Computed values

In3Ga3S2Se4 [P3m1, #156], chlorine-on-selenium substitution (ClSe) (site 1 of 4), 1 out of 12 / HSE06+D3(BJ) / calculated HOMO-LUMO gap 0.000 eV
BiSb3Te3 [C2/m, #12], sulfur-on-tellurium substitution (STe) (next to 3 Sb), 1 out of 18 / r²SCAN+D3(BJ) / calculated HOMO-LUMO gap 0.041 eV
ordered In0.5Ga0.5P0.375As0.625 [P3m1, #156], tin-on-phosphorus substitution (SnP) (next to 3 Ga and 1 In), 1 out of 9 / r²SCAN-L / calculated HOMO-LUMO gap 0.000 eV
orthorhombic ZnSiN2 [Pna21], Ta substituting for Zn, 1 in 8 / hybrid DFT (HSE06) / calculated HOMO-LUMO gap 0.574 eV
Sn4PtS2Se8 [P3m1, #156], neutral tin-on-sulfur antisite defect (SnS) (next to 3 Pt), cell size N_atoms = 45 / r²SCAN+rVV10 / calculated HOMO-LUMO gap 0.000 eV
LiVF6 [C2/m, #12], oxygen-on-fluorine substitution (O_F) (site 2 of 2), with 4.17% oxygen / HISS / calculated HOMO-LUMO gap 4.201 eV / total spin magnetic moment of the cell 1 μ_B / largest atomic spin magnetic moment 0.881 μ_B
Cs2BiCl5 [I4mm], neutral Cs interstitial, 32-atom cell / DD-r²SCANH / calculated HOMO-LUMO gap 3.253 eV / total spin magnetic moment of the cell 1 μ_B / largest atomic spin magnetic moment 0.401 μ_B
ordered Sn0.25Ge0.25Si0.5O2 [P-4, #81], hydrogen-on-oxygen substitution (HO) (next to 1 Si), 1 out of 16 / DSH / calculated HOMO-LUMO gap 4.091 eV / total spin magnetic moment of the cell 1 μ_B / largest atomic spin magnetic moment 0.148 μ_B
Tl3FeCl5 [Fmmm, #69], neutral thallium vacancy (VTl) (14-fold site), cell size N_atoms = 36 / hybrid DFT (HSE06) / calculated HOMO-LUMO gap 0.039 eV / total spin magnetic moment of the cell 17 μ_B
Ag2ZnGeSe4 [I-4], As substituting for Se, 1 in 16 / AM05 / calculated HOMO-LUMO gap 0.000 eV
W2O3I4 [P-1], Te substituting for I (site 3 of 3), 1 in 16 / sX-LDA / calculated HOMO-LUMO gap 0.000 eV / largest atomic spin magnetic moment 0.607 μ_B
ordered Sn0.5Si3.5Ge3C [Cm, #8] / GFN1-xTB (tight binding) / calculated HOMO-LUMO gap 0.000 eV